Calculated properties

Task: estimate the r2SCAN+U result for MnBaO$_2$ (P3$_1$21).
Answer: bulk modulus 74 GPa